DFT results

Within transition-state theory on rev-vdW-DF2//r2SCAN+rVV10, the etch step (*O)SiCl3 + HCl(g) + H2O(g) → *OH + H2O(g) + SiCl4(g) (HCl breaking the last Si-O back bond, with H2O as the proton's relay; once the site has reacted with 2 HCl) on OH-functionalized amorphous SiO2 at 4.1 OH/nm² (Si site with initial bond lengths Si-O 1.61 Å and Si-Cl 2.01, 2.03, 2.04 Å, breaking the 1.61 Å bond, 1.45 nm² cell) (remark: r2SCAN+rVV10 missed its lab check on barriers; a proton is already shared or passed in the adsorbed state; one patch of a glass that a learned potential made; one site of one small amorphous model; the products lie above the transition state; the surface is metastable, as it has a lower form) is found to have a base-10 logarithm of the first-order rate constant in s⁻¹ for reaction of the adsorbed reactant at 25 °C of -9.8, a base-10 logarithm of the first-order rate constant in s⁻¹ for reaction of the adsorbed reactant at 250 °C of -0.4 and a base-10 logarithm of the first-order rate constant in s⁻¹ for reaction of the adsorbed reactant at 600 °C of 4.6.

Within transition-state theory on r2SCAN+rVV10, the reaction Si-H* + AlMe3 → Si-AlMe2* + CH4 (ligand exchange on a hydrogen-ended surface) on H-terminated Si0.5Ge0.5(100)-(2×1) with one H per dimer atom (1.22 nm² slab cell) (remark: not checked against measurements; one random arrangement of the alloy) is found to have a log₁₀ of the first-order rate constant for reaction from the adsorbed state, in s⁻¹, at 300 °C of 4.6 and a log₁₀ of the first-order rate constant for reaction from the adsorbed state, in s⁻¹, at 400 °C of 5.8.

The reaction H* + H* → H2(g) (recombinative desorption) at neighbouring atoms of two dimers in one row (Si-H and Si-H) on H-covered Si(001)-2×1, strained by −1.5% in its plane (2.29 nm² cell) was studied in transition-state theory on ωB97M-V//r2SCAN+rVV10 (remark: r2SCAN+rVV10 missed its lab check on barriers), where its lg(k/s⁻¹) at 400 °C equals -6.7, its lg(k/s⁻¹) at 600 °C equals -1.9, its lg(k/s⁻¹) at 800 °C equals 1.1 and its lg(k/s⁻¹) at 1000 °C equals 3.2.

The etch step *RuO + *O → RuO2(g) (the Ru is an adatom, and takes O from the terrace) on (0001) surface of ruthenium carrying 8.9 O per nm² on the terrace (lateral cell area of 1.01 nm²) was studied in transition-state theory on RPBE//r2SCAN+rVV10 (remark: not checked against measurements; the products lie above the transition state), where its log10[k(25 °C)/s⁻¹] for crossing the barrier equals 5.4, its log10[k(250 °C)/s⁻¹] for crossing the barrier equals 8.9 and its log10[k(600 °C)/s⁻¹] for crossing the barrier equals 10.7.

Within transition-state theory on rev-vdW-DF2//r2SCAN+rVV10, the reaction NH2* + H* → NH3(g) (recombinative desorption) at two neighbouring top atoms (Ga-NH2 and Ga-H) on otherwise H-capped GaN(0001) (in-plane strain ε = +1.5%) (H on 3 of every 4 surface atoms, 1.08 nm² slab cell) (remark: r2SCAN+rVV10 missed its lab check on barriers; the products lie above the transition state) is found to have a lg(k/s⁻¹) at 700 °C of 6.9, a lg(k/s⁻¹) at 900 °C of 7.9 and a lg(k/s⁻¹) at 1100 °C of 8.6.